At the r2SCAN level, MgCu$_2$Ag (Pmmn, #59) shows a C44 of 30.1 GPa, a C55 of 14.3 GPa and a C66 of 28.2 GPa.

At the r2SCAN level, La$_3$Rh$_2$Zn$_9$ (Immm, #71) shows a V/N of 18.8 Å³/atom.

According to r2SCAN, the 121Sb Mössbauer spectrum of Zr4SbN2S (P-6m2) has an antimony isomer shift referenced to InSb of 0.88 mm/s, a Sb quadrupole coupling constant of 5.39 mm/s, an electric field gradient (EFG) V$_{zz}$ at antimony nuclei of -12.3 ×10²¹ V/m² and a η of the EFG at Sb of 0.00.

At the HSE06 level, NaCaAlSi$_2$O$_7$ (P2$_1$, #4) shows a computed smallest direct band-gap energy E$_g$,dir of 6.74 eV and a computed E$_g$^SOC of 6.49 eV.